Nb5Se4 in I4/m by DFT-r2SCAN -> volume 18.9 Å3/atom
Mg2CdSnSe4 in Fmmm by DFT-PBEsol -> volume 22.5 Å3/atom
Re2GaC in C2/m by PET-OMAD-S (machine-learned potential) -> volume 12.3 Å3/atom
Ta4CoP in P4/mcc by DFT-r2SCAN -> volume 15.5 Å3/atom
Ge6SSe4Te in Cm, at 1.5 GPa by DFT-PBEsol -> volume 21.5 Å3/atom
K2BaIrO4 in I-4m2, +1% biaxial strain in the (001) plane by DFT-PBEsol -> volume 17.5 Å3/atom
Ta7Mo in R-3m by DFT-r2SCAN -> volume 17.7 Å3/atom
C7H5BrS2 in P2_1 by rVV10 -> volume 13.2 Å3/atom